atomic F adsorbed on Mo(110), with half a layer of O in threefold hollows (2×1), coverage 0.89 per nm²
functional: vdW-DF2
shortest F-Mo bond length between adsorbate and surface: 2.16 angstrom